Calculated properties

According to r2SCAN, H_i^{×} in BaPdN (barium palladium nitride) in P42/mmc, No. 131 (24-atom cell) has a maximum host-atom displacement Δr_max of 0.187 Å.

At the BEEF-vdW level, Ca_Ba in intermetallic BaZn5 in Cmcm, No. 63 (1 in 4) shows a substitution energy E_sub of 0.28 eV.

According to r2SCAN, YTiGe in I4/mmm has a ΔEf of -0.83 eV per atom.

According to PBEsol, Li2UTe3 (lithium uranium telluride) in C2/m, No. 12 has a calculated electronic band gap of 0.00 eV.

According to PBEsol, O_i^{×} in intermetallic ScZrRuGa in P4mm, No. 99 (32-atom cell, from the pure elements) has a ΔEf of -3.24 eV.

At the r2SCAN+D3(BJ) level, As substituting for O (next to 1 Te) in γ-TeO2 in P212121 (1 in 16) shows a calculated ε(lowest unoccupied) − ε(highest occupied) of 0.919 eV.

At the HSE06 level, BaPdAs in P-6m2 shows a calculated electronic band gap of 0.00 eV.

According to PBEsol, V_Pd^{×} (site 4 of 5) in Pd12Au3Sb (palladium gold antimonide) in P4/mmm, No. 123 (32-atom cell) has a N(E) within ~0.4 eV of EF of 1.075 states/eV per atom.